formula; symmetry; case; theory; remark; result
bismuth tellurochloride; -; nanosheet, uniaxial strain of +1.6% parallel to the shortest primitive vector; PBE+D3; -; frequency of the lowest Γ-point optical mode (negative values denote imaginary frequencies) 93.85 1/cm
Bi2SeTe2; R-3m; -; LDA; -; mean atomic volume 31.3 Å3/atom
Cd3ZnSe4; P-43m; -; PBE; -; "density 5.308 g/cm3; mean NN distance 2.570 Å; a 6.080 Å; mean distance between the selenium site and the 4 closest atoms 2.635 Å"
gold(I) iodide; P4_2/ncm; -; PBE0; -; calculated Eg (direct) 3.022 eV
Li6Hf2O7; C2/c; -; revPBE; doubtful: it includes the strain energy of another functional's geometry; formation energy from the elements -2.46 eV per atom
CaHfO2S; P4/mmm; -; SevenNet-l3i5 (machine-learned potential); -; "G_Hill 63.20 GPa; VRH-averaged elastic modulus E 159.9 GPa; C11 344.8 GPa; C12 84.78 GPa; C13 36.17 GPa; C33 135.2 GPa"
BaSrZr2O6; P4/mmm; -; PBE; doubtful: it includes the strain energy of another functional's geometry; formation energy from the elements -3.39 eV per atom
tin selenide; -; nanosheet; HSE06; -; calculated Eg (direct) 1.732 eV